Compound	Symmetry	Case	Functional	Remark	Hole mass (harmonic mean over directions) [m_e]
thorianite (thorium oxide)	-	+1% biaxial strain in the (001) plane	r²SCAN	doubtful	1.260
K2TiWO6	R3m	-	GGA-PBE	doubtful	1.530
CsLaMoO₅	P4/nmm	-	GGA-PBEsol	-	2.829
ordered Sc₀.₈In₀.₂N	R3̄m	-	GGA-PBE	-	0.397